compound; case; method; result
Zn-Hf co-doped wurtzite Al0.67Sc0.33N with 4.17% Zn and 4.17% Hf on the cation sites; fully relaxed, single Al28Sc16Hf2Zn2N48 SQS; r²SCAN+rVV10; "effective coordination number around Al 4.0; mean Al bond length 1.908 Å; effective coordination number around Sc 4.0; mean Sc bond length 2.078 Å; effective coordination number around Hf 4.0; mean Hf bond length 2.052 Å"
NaCl-type Al0.75Sc0.25N with La substituting 2.08% of the cations; fully relaxed, single Al35Sc12LaN48 SQS; r²SCAN+rVV10; "effective coordination number around Al 5.7; mean Al bond length 2.058 Å; effective coordination number around Sc 5.8; mean Sc bond length 2.164 Å; effective coordination number around La 5.8; mean La bond length 2.309 Å"
Zn-Ti co-doped wurtzite AlN with 8.33% Zn and 8.33% Ti on the cation sites; (0001) layer biaxially strained by +2%, one Al40Zn4Ti4N48 quasirandom cell, no configurational averaging; r²SCAN+rVV10; "effective coordination number around Al 4.0; mean Al bond length 1.907 Å; effective coordination number around Zn 4.0; mean Zn bond length 2.049 Å; effective coordination number around Ti 3.9; mean Ti bond length 1.939 Å"
AlN (wurtzite), Er content 8.33% of cation sites; fully relaxed, single Al44Er4N48 SQS; r²SCAN+rVV10; "effective coordination number around Al 4.0; mean Al bond length 1.898 Å; effective coordination number around Er 4.0; mean Er bond length 2.174 Å; effective coordination number around N 3.8; mean N bond length 1.906 Å"
Pca21-phase Hf0.5Zr0.5O2 doped with 3.12% Al and 3.12% Ga (cation-site basis) and containing 1.56% compensating O vacancies (O-site basis); fully relaxed, single Hf15Zr15AlGaO63 SQS; r²SCAN+rVV10; "effective coordination number around Al 4.1; mean Al bond length 1.854 Å; effective coordination number around Hf 6.6; mean Hf bond length 2.127 Å; effective coordination number around Zr 6.5; mean Zr bond length 2.135 Å"
(Zn, Zr) co-doped layered hexagonal AlN with 25% Zn and 25% Zr on the cation sites, layers held flat; fully relaxed, single Al24Zn12Zr12N48 SQS; r²SCAN+rVV10; "effective coordination number around Al 4.3; mean Al bond length 1.958 Å; effective coordination number around Zn 4.1; mean Zn bond length 2.079 Å; effective coordination number around Zr 4.6; mean Zr bond length 2.107 Å"
AlN in the zinc blende structure with zinc occupying 6.25% of the cation sites and compensating vacancies at 2.08% of the nitrogen sites; fully relaxed, single Al45Zn3N47 SQS; r²SCAN+rVV10; "effective coordination number around Al 3.9; mean Al bond length 1.887 Å; effective coordination number around Zn 3.3; mean Zn bond length 1.966 Å; effective coordination number around N 4.0; mean N bond length 1.891 Å"
tetragonal P42/nmc HfO2 co-doped with Al on 6.25% of cation sites and F on 3.12% of anion sites; fully relaxed, single Hf30Al2O62F2 SQS; r²SCAN+rVV10; "effective coordination number around Al 4.4; mean Al bond length 1.842 Å; effective coordination number around Hf 6.5; mean Hf bond length 2.125 Å; effective coordination number around O 3.1; mean O bond length 2.103 Å"